Calculated properties

O⁻ formation from gaseous WOCl4 by electron-induced ion-pair dissociation, leaving WCl4⁺ by CCSD(T)//ωB97X-D3(BJ) (remark: not checked against measurements; some of this molecule's thresholds have a large triples correction) => thermochemical threshold at 0 K 12.93 eV
intermediate of the gas-phase oxidative addition RhCp + Si2H6 → Rh(SiH3)2Cp, triplet state, old and new bonds both present by r²SCAN-D4//ωB97X-D3(BJ) (remark: not checked against measurements) => relative enthalpy at 298 K (vs. separated reactants) -176.4 kJ mol⁻¹
Al3Ru4B2 [P4/mmm, No. 123], geometry optimized at the r²SCAN level by LAK + Boltzmann transport with a constant relaxation time (remark: the same calculation in r2SCAN missed its lab check on Hall coefficients for a constant mean free path; the mean Hall coefficient's sign depends on the scattering that is assumed; so anisotropic that a polycrystal's value can lie far from the mean) => ordinary Hall coefficient R0 at 295 K in a weak field parallel to a (negative for electron-like carriers) 2.14 ×10⁻¹⁰ m³/C, 295 K low-field ordinary Hall coefficient (B along c, electrons negative, holes positive) -0.061 ×10⁻¹⁰ m³/C, low-field ordinary Hall constant at 295 K, averaged over field directions (positive if hole-like) 1.41 ×10⁻¹⁰ m³/C
Si2N2O [Cmc21], Ni on Si's site, in its lowest form at each charge by DD-r²SCAN (remark: the supercell may bias an open shell's anisotropy; not checked against measurements) => strain derivative of the defect formation energy, dE_f/dε, for biaxial tension in the (001) plane, q = -2, EF at the VBM -248 meV/%, strain coefficient of the formation energy for uniaxial stress along [100], tension positive, charge state q = -2, EF = VBM -143 meV/%
ZnGaInO4 [P2/m, No. 10], Sb atom occupying a Ga lattice site, ordered-cation model, N↑ − N↓ equivalent to 0 μB at q = +2 and 1 μB at q = +1 by HSE06 + one-dimensional multiphonon theory (remark: one charge is never the lowest (negative U); from an extrapolated curve; near or past the s-wave limit, so it only shows fast capture; such values missed their lab check badly, and real capture can be far faster) => direct MPE electron capture cross section at 300 K (initial charge +2) 2.3e-13 cm², direct MPE electron capture cross section at 150 K (initial charge +2) 7e-14 cm², direct MPE electron capture cross section at 450 K (initial charge +2) 3.9e-13 cm², electron capture coefficient Cn at 300 K by direct multiphonon capture, initial charge state +2 5.4e-06 cm³/s, Ea of the electron capture cross section around 300 K, defect initially in charge state +2 0.04 eV
hydroxyl-covered monoclinic HfO2(001) with a bridging OH density of 7.6 × 10¹⁴ cm⁻², C atom (in C6H17HfN2O; bonded to 2 H, N and C; one of 2 alike) of the adsorbed product of the step O-Hf(NEtMe)3* + H2O → O-Hf(NEtMe)2(OH)* + HNEtMe (earlier: Hf(NEtMe)4 binds at O-H and loses NEtMe as HNEtMe), areal coverage of 0.95 per square nanometer by HSE06 ΔSCF on r²SCAN+rVV10 geometries (remark: not checked against measurements; the product may have lower forms) => carbon 1s core-electron binding energy shift (ΔCEBE) from C bonded to 2 H, N and C in gaseous tetrakis(ethylmethylamino)hafnium -0.49 eV
gas-phase dissociative ionization e⁻ + W(tBu)Cl5 → W(tBu)Cl4⁺ + Cl + 2 e⁻ by ωB97M-V//ωB97X-D3(BJ) (remark: not checked against measurements; a ground state's spin is unsure) => thermochemical threshold at 0 K 9.82 eV
gaseous AsH2(NCO)⁻, doublet, anion of: (isocyanato)arsine by ωB97X-D3(BJ) => distance from central As to ligand H 1.518 angstrom, r(As-N) 2.658 angstrom, H-As-H bond angle 92 deg, θ(H–As–N) 82 deg
surface reaction cyclo[CH(O)CH2CH2CHCHCH2CH2CH](ads) → cod(ads) + O(ads) on Rh(211), cod: 1,5-cyclooctadiene by r²SCAN+rVV10//rev-vdW-DF2 (remark: not checked against measurements; the slab's lower magnetic state isn't used) => reaction energy relative to isolated adsorbed species, without coadsorbate interactions -0.75 eV
amorphous Al2O3 with 7.2 OH per 100 Å² of surface, reaction O-H* + TiCl4 → O-TiCl3* + HCl, 1.11 nm² surface unit cell by optB88-vdW//r²SCAN+rVV10 (remark: r2SCAN+rVV10 missed its lab check on barriers; one patch of a glass that a learned potential made; other bonds change too; the slab has a lower form) => activation barrier from the adsorbed state 0.59 eV, ETS − E(separated reactants) -0.92 eV
Ni3Si [Pm-3m], interstitial Si, having pushed one Ni off its site by RPBE + dilute-defect thermodynamics (remark: not checked against measurements; may not be converged with the cell's size) => low-T effective defect formation energy, E_f^eff, for the on-stoichiometry crystal 3.87 eV
aqueous cleavage of the Si-O bond of SiF3-OSO2OH (a cluster model of SiO2 in sulfuric acid) by acid hydrolysis with H3O⁺, 3 additional explicit water molecules, 1 M etchant, associative mechanism by ωB97M-V/C-PCM//B3LYP-D4 (remark: this method missed its lab check; probably too high, as the hydronium must stay beside the bond) => relative Gibbs energy of TS4 (Si-O bond breaking, 25 °C, separated reactants set to zero) 51.0 kJ mol⁻¹, G(product complex) − G(separated reactants) at 25 °C 25.2 kJ mol⁻¹
sublimation 1/2 Sn2(NEt2)2(Me)4Cl2(s) → SnC6ClH16N(g), molecular solid crystallizing in C2/c, primitive cell containing 4 formula units by PBE0-D4//rev-vdW-DF2 (remark: the same calculation in rev-vdW-DF2 missed its lab check on differences between like compounds) => sublimation energy excluding zero-point and thermal contributions 97.7 kJ mol⁻¹, enthalpy of sublimation at 298 K, estimated as the static sublimation energy minus 2RT 92.7 kJ mol⁻¹
MoO2(NH2)Br2* → MoO2Br2* + NH2* on the Mo/N-terminated β-Mo2N(001) surface by rev-vdW-DF2 (remark: this method puts whole depositions too far uphill) => reaction energy relative to isolated adsorbed species, without coadsorbate interactions -0.68 eV
CCHCHCH(C)O* → CHCHC* + CCHO* on Ir(211) by harmonic transition-state theory on rev-vdW-DF2 (remark: this method missed its lab check on barriers) => decadic logarithm of the forward rate coefficient in s⁻¹ at 200 °C 6.6, decadic logarithm of the forward rate coefficient in s⁻¹ at 300 °C 7.8, decadic logarithm of the forward rate coefficient in s⁻¹ at 400 °C 8.7, 300 °C reverse rate constant per site at unit coverages, log10(k/s⁻¹) 0.8
tetragonal (P42/nmc) ZrO2 with Sr on 3.12% of the cation sites and compensating vacancies on 1.56% of the O sites, clamped to the polar phase's (111) plane at -3% biaxial strain, in its own lowest orientation, one quasi-random Zr31SrO63 cell by DFT (r2SCAN) (remark: the same calculation in r2SCAN+rVV10 missed its lab check; the tetragonal cell is distorted, and is tetragonal only on average) => energy difference from the polar Pca2_1 film, E − E_film(Pca2_1) -46.2 meV per formula unit
SiH3Br on Mo(111) by r²SCAN+rVV10//rev-vdW-DF2 (remark: the same calculation in rev-vdW-DF2 missed its lab check on binding energies) => harmonic Gibbs free energy of adsorption at 10 Pa and 200 °C -1.20 eV, harmonic Gibbs free energy of adsorption at 10 Pa and 300 °C -0.96 eV, harmonic Gibbs free energy of adsorption at 10 Pa and 400 °C -0.72 eV
NiSi2 [Fm-3m, No. 225], C interstitial defect by PBEsol + defect scattering theory (remark: not checked against measurements; the real crystal may never be dilute in its defects) => residual resistivity per atomic percent in the dilute limit 21.0 μΩ cm per at.%
In2O3 (Ia-3) with Sn on 6.25% of the In sites (1.9×10²¹ cm⁻³), periodic array of neutral dopants, site beside 6 O, at the undoped r2SCAN lattice, site symmetry -3, no spin-orbit coupling by LAK on r²SCAN geometries (remark: the same calculation in HSE06 missed its lab check; another form is close in energy, and other methods may prefer it) => computed dopant-induced band-gap change ΔEg between host-derived band edges -0.060 eV
reaction TaFCl2(g) + e⁻ → TaCl2⁺(g) + F(g) + 2e⁻ by r²SCAN-D4//ωB97X-D3(BJ) (remark: not checked against measurements; a ground state's spin is unsure) => thermochemical threshold at 0 K 14.18 eV
Al surface vacancy on Al/Li-terminated L1_2-Al3Li(110), outermost atoms shifted to the lowest-energy configuration found without enlarging the as-cut cell by r²SCAN + transition-state theory with r²SCAN vibrations (remark: this method missed its lab check on pure metals' adatoms; this form of the face wouldn't be stable in equilibrium) => log10[Dd (cm²/s)] along [001] at T = 300 °C -8.9
NiMgGe [Pnma, No. 62], after r2SCAN structural relaxation, unit cell with b < a < c by r²SCAN + Boltzmann transport with a constant relaxation time (remark: this method missed its lab check on Hall coefficients for a constant mean free path; the mean Hall coefficient's sign depends on the scattering that is assumed; so anisotropic that a polycrystal's value can lie far from the mean) => ordinary Hall coefficient R0 at 295 K in a weak field parallel to a (negative for electron-like carriers) 2.30 ×10⁻¹⁰ m³/C, initial slope dρ_H/dB of the ordinary Hall resistivity for B ∥ b at 295 K (negative if electron-like) 0.902 ×10⁻¹⁰ m³/C, 295 K low-field ordinary Hall coefficient (B along c, electrons negative, holes positive) 1.80 ×10⁻¹⁰ m³/C, low-field ordinary Hall constant at 295 K, averaged over field directions (positive if hole-like) 1.67 ×10⁻¹⁰ m³/C
the reaction CH3N* → CH3* + N* on Al-terminated γ-TiAl(110) by harmonic transition-state theory on optB88-vdW//rev-vdW-DF2 (remark: the same calculation in rev-vdW-DF2 missed its lab check on barriers; a lower minimum than the products' lies just after the saddle) => 300 °C reverse rate constant per site at unit coverages, log10(k/s⁻¹) -3.0
HF attack on SiH(NH2)2–NHSiH3 (molecular model of hydrogen-rich SiN_x or polysilazane) in water with cleavage of the Si–N bond, 3 additional explicit water molecules, 1 M etchant, associative mechanism by ωB97M-V/SMD//B3LYP-D4 (remark: this method missed its lab check; the change with temperature is unreliable; probably overstates the barrier, as another protonated group would leave first; ωB97M-V's Si-N barriers are far below those from measured etch rates) => Δ‡G at 80 °C (greatest increase from the reactants or any preceding local minimum) 65.8 kJ mol⁻¹, log10 of the Eyring rate constant per bond (s⁻¹) at 80 °C and 1 M etchant 3.1
amorphous TiO2 with 4.1 OH per 100 Å² of surface, reaction Hf(OiPr)4 → Hf(OiPr)3* + OiPr* (Hf(OiPr)4 = tetraisopropoxohafnium), in-plane cell area 1.46 nm², pressure of the gas 10 Pa by transition-state theory on optB88-vdW//r²SCAN+rVV10 (remark: r2SCAN+rVV10 missed its lab check on sticking probabilities; a lower path may exist; one patch of a glass that a learned potential made; the product can fall back, so it assumes a further step that takes 1 s) => log10 of net reaction events per site per second at 150 °C, disregarding competing reactions -4.3, log10 of net reaction events per site per second at 250 °C, disregarding competing reactions -3.2, log10 of net reaction events per site per second at 350 °C, disregarding competing reactions -2.4, log10 of net reaction events per site per second at 450 °C, disregarding competing reactions -1.9
polar orthorhombic (Pca21) Hf0.5Zr0.5O2 with Sn on 6.25% of the cation sites, stress-free, one quasi-random Hf15Zr15Sn2O64 cell, uniform polarization reversal with the polar and spacer layers swapping roles by r²SCAN+rVV10 (remark: another path to the same state is lower) => transition-state volume per cation 35.65 Å^3, computed energy gap (at the transition state) 4.8 eV
bare (110)-oriented tantalum surface, ordered monolayer of the carboxylic acid C13H26O2 (R-COOH → RCOO* + ½ H2, R = dodecyl), molecular coverage 4.35 nm⁻², 1 per periodic cell by rev-vdW-DF2 (remark: not checked against measurements; a carboxylate has bent over, and binds through its carbon too) => reaction energy per molecule relative to the uncoated surface and gas-phase molecules (negative = favorable) -4.19 eV, grafting energy per unit area from the vapour onto the ungrafted surface (negative = favourable) -18.2 eV/nm²
FE KNbO3 (tetragonal, P4mm, (001) orientation) between the Ni-terminated faces of two NiAl(001) electrodes shorted together, 17 cation layers, KO-terminated, CsCl-type NiAl strained to match the film, abrupt interfaces, single domain by RPBE on r²SCAN+rVV10 geometries (remark: not checked against measurements; a band edge is near the Fermi level in r2SCAN+rVV10, so carriers may spill into the film) => normal component of the electric field within the film (negative if directed against the polarisation) -2.4 MV/cm
bare (110)-oriented tungsten surface, C atom (in C6H5S; bonded to H and 2 C, and to W of the surface; C-C 1.44 Å, C-surface W 2.53 Å; one of 2 alike) of reacted PhSH (split into C6H5S (on W) and H (on W)), areal coverage of 0.88 per square nanometer by PBEsol ΔSCF on r²SCAN+rVV10 geometries (remark: its lab check passed, but had no case like this; other products may be lower) => EB(C 1s) (EF = 0, calibrated to one experimental line) 284.86 eV
non-crystalline In–Ga–Zn oxide with [In]:[Ga]:[Zn] = 2:3:1, O atom (bonded to 3 In and 1 Zn; 2.71 Å from the defect) at an O vacancy holding one H (charge -1; as H on metal; the missing O was bonded to 2 In, 1 Ga and 1 Zn; nearest metals In at 1.5 Å, In at 1.8 Å, In at 2.6 Å, In at 2.8 Å and Ga at 3.4 Å) by DFT (r2SCAN) (remark: not checked against measurements; a learned potential made the glass; metals trap two of the electrons, and in HSE06 such forms are almost never as stable as charge +1; without the cell's charged background, about 0.2 eV higher per unit of positive charge; with the core hole its sign may differ) => initial-state ΔBE(O 1s) vs. the O mean in the defect-free film -0.39 eV, ΔEB(O 1s, initial state) with respect to the same site in the defect-free cell 0.21 eV
amorphous Si3N4 with 4.3 NH2 and 4.3 NH per nm², reaction [C5H7O2]* + WCl5 → Cl* + [C5H7O2]WCl4 at a full inhibitor layer of acetylacetone (enol) (bound by Hacac + NH2* → C5H7O2* + NH3; 3.4 per nm²), less one molecule per cell,, 1.16 nm² cell, gas at 10 Pa by transition-state theory on optB88-vdW//r²SCAN+rVV10 (remark: not checked against measurements; its edge-sharing tetrahedra may be unusually reactive; one patch of a glass that a learned potential made; the slab has a lower form; with estimated vibrations) => log10 of net reaction events per site per second at 250 °C, disregarding competing reactions -20.7, log10 of net reaction events per site per second at 400 °C, disregarding competing reactions -14.1, log10 of net reaction events per site per second at 550 °C, disregarding competing reactions -11.8
non-crystalline In–Ga–Zn oxide with [In]:[Ga]:[Zn] = 4:1:1, O atom (bonded to 2 In and 1 Ga; 2.62 Å from the defect) at interstitial H (charge -1; as H on metal; nearest metals In at 1.8 Å, In at 2.0 Å, In at 2.4 Å, In at 3.2 Å and In at 3.6 Å) by DFT (r2SCAN) (remark: such values missed their lab check; a learned potential made the glass; the structure isn't a minimum in HSE06; usually not the lowest form at this charge; includes a lasting rearrangement of the glass) => oxygen-17 quadrupolar coupling C_Q 5.03 MHz, ηQ 0.32